RPBE on rescaled rev-vdW-DF2 geometries gives Al/Ru-terminated RuAl(110) with one Ru atom in the outermost plane replaced by Ag (remark: the same calculation in rev-vdW-DF2 missed its lab check on pure metals) a substitution energy of Ag for Ru relative to bulk Ag and bulk Ru of -0.36 eV and an impurity segregation energy, E(this site) − E(same site type 4.2 Å deep) of -1.11 eV.
rev-vdW-DF2 gives TiSi(210) slab, Si/Ti-terminated, with Si substituted for one Ti atom 3.1 Å below the surface (b < c < a setting, Si moves off the lattice site on relaxation) (remark: this method missed its lab check on pure metals; a host atom moved far off its site) a substitution energy of Si for Ti relative to bulk Si and bulk Ti of 3.19 eV and an impurity segregation energy, E(this site) − E(same site type 5.1 Å deep) of -0.69 eV.
RPBE on rescaled rev-vdW-DF2 geometries predicts that Zn in place of one Ti atom 5.1 Å below the Si/Ti-terminated Ti5Si3(0001) surface (remark: the same calculation in rev-vdW-DF2 missed its lab check on pure metals) has a substitution energy of Zn for Ti relative to bulk Zn and bulk Ti of 1.72 eV.
r2SCAN+rVV10 on rescaled rev-vdW-DF2 geometries predicts that Pd in place of one Si atom 5.1 Å below the Si-terminated C49-TiSi2(021) surface (axes a < c < b) (remark: the same calculation in rev-vdW-DF2 missed its lab check on pure metals; the real surface would probably be partly covered by its own adatoms) has a substitution energy of Pd for Si relative to bulk Pd and bulk Si of 0.10 eV.